First-principles data

Task: estimate the HSE06 result for O on C's site next to Ti on Si's site in 4H-SiC in P63mc (4H polytype, charge -1, spin 1/2, on the hexagonal site of C and the quasi-cubic site of Si, about Cs symmetry, nucleus: Si with 4 C at 1.84 to 1.91 Å, 3.34 Å from the atom with the most spin, mean of 2 alike) (remark: the isotropic part lacks core polarization).
Answer: isotropic ²⁹Si hyperfine coupling a -15.9 MHz and axial ²⁹Si hyperfine coupling b (A∥ = a + 2b) -0.58 MHz

Q: What does PBEsol on HSE06 geometries give for the aluminum-tellurium pair (Al_Si–Te_Si) in silicon (Si) (charge 0, spin 1/2, about C3v symmetry, nucleus: Si with 4 Si at 2.35 to 2.36 Å, 5.76 Å from the atom with the most spin, mean of 6 alike) (remark: the cell is far too small for this state; the isotropic part lacks core polarization)?
A: The isotropic ²⁹Si hyperfine coupling a is -21.8 MHz and the axial ²⁹Si hyperfine coupling b (A∥ = a + 2b) is -0.28 MHz.